Computed values

Crystal & Symmetry & Case & Method & Remark & Result \\
\hline
trigonal Mg$_{5}$ZnSe$_{3}$Te$_{3}$ & #156 & -0.75% equibiaxial strain in (11-20) & PET-MAD-S 1.6 (machine-learned potential) & - & volume per atom 28.9 Å^3/atom \\
monoclinic ordered AlGaS$_{0.5}$Se$_{2.5}$ & #8 & - & rev-vdW-DF2 & - & ρ$_{calc}$ 4.619 g/cm^3; average distance from each atom to its closest neighbor 2.419 Å; lattice parameter a 19.68 Å; unit-cell parameter b 3.677 Å; c lattice constant 6.525 Å; angle between the a and c axes of the conventional cell 109.1 degrees \\
InGa2B2Bi5 & R3m & +1.2% biaxial strain in the (0001) plane & DFT-PBEsol & doubtful & total energy per atom referenced to zero strain 2.130 meV per atom \\
orthorhombic Li$_{2}$HgSiSe$_{4}$ & #31 & - & DFT-HSE06 & - & calculated direct band gap 2.426 eV; median optical excitation energy 6.398 eV \\
trigonal TiCuB & #164 & - & DFT-PBEsol & - & volume per atom 11.4 Å^3/atom \\
monoclinic ordered Hf$_{0.25}$Ti$_{0.25}$Zr$_{0.5}$O$_{2}$ & #5 & - & r²SCAN+D3(BJ) & - & formation energy from the elements -3.45 eV per atom \\
orthorhombic Y$_{3}$Au$_{4}$As$_{4}$ & #71 & - & DFT-HSE06 & - & volume per atom 21.4 Å^3/atom \\
rhombohedral Ti$_{3}$NbC$_{2}$N$_{2}$ & #160 & - & DFT-r2SCAN & - & lattice parameter a 3.060 Å; c lattice constant 29.96 Å; ρ$_{calc}$ 5.917 g/cm^3; average distance from each atom to its closest neighbor 2.143 Å \\
Zr2Co3Ni & R-3m & -0.75% biaxial strain in the (10-10) plane & mBEEF & - & calculated band-gap energy 0.00 eV \\
rhombohedral ordered SnCdSe$_{0.5}$Te$_{1.5}$ & #166 & - & DFT-PBEsol & - & density of states N(E) averaged over approximately E$_{F}$ ± 0.2 eV 0.173 states/eV per atom \\
CrPt7 & I4/mmm & - & DFT-r2SCAN & - & volume per atom 15.1 Å^3/atom \\
V4SeTe7 & P3m1 & - & rSCAN & - & density of states N(E) averaged over approximately E$_{F}$ ± 0.4 eV 0.306 states/eV per atom; spin polarization P close to the Fermi level 37.90 %; largest atomic spin magnetic moment 1.275 μB \\
orthorhombic ordered LiIn$_{0.5}$Ga$_{0.5}$SeTe & #42 & - & DFT-HSE06 & - & total-energy difference E − E(ordered C2) 15.19 meV per atom \\
CsRbLi2GeO4 & P-1 & - & DFT-r2SCAN & - & formation energy from the elements -2.03 eV per atom \\
tetragonal CoPt$_{2}$Cu & #123 & - & WC & - & magnetization M 0.63 μ_B/atom \\
trigonal Na$_{2}$LiRhH$_{6}$ & #164 & - & DFT-HSE06 & - & volume per atom 11.6 Å^3/atom \\